Simulation summary

| Compound | System | Method | Remark | Result |
|---|---|---|---|---|
| reaction Ru(tmm)(CO)3(g) + 2 O3(g) → Ru(s) + 2 CO2(g) + 5 CO(g) + 3 H2(g) | tmm: trimethylenemethane | RPBE//rev-vdW-DF2 | this method missed its lab check, putting depositions too far uphill | electronic reaction energy -10.30 eV; reaction free energy with each gas at 1 bar (200 °C) -15.63 eV; reaction free energy with each gas at 1 bar (300 °C) -16.59 eV; reaction free energy with each gas at 1 bar (400 °C) -17.55 eV |
| Mo (110), bare | reaction Mo(cht)(CO)3 → Mo(cht)(CO)3* (between the inhibitors; Mo(cht)(CO)3 = tricarbonyl(cycloheptatriene)molybdenum) at a full inhibitor layer of ethanol (bound by EtOH → C2H5O* + ½ H2; 5.9 per nm²), less one molecule per cell,, cell footprint 1.54 nm² | optB88-vdW//r²SCAN+rVV10 | not checked against measurements; the inhibitors move aside, over an unknown barrier; the reference layer relaxed to a lower form; the top may be a constrained point on the way into the layer | transition-state energy (relative to the separated reactants) 0.60 eV; activation barrier (from the adsorbed state) 1.31 eV |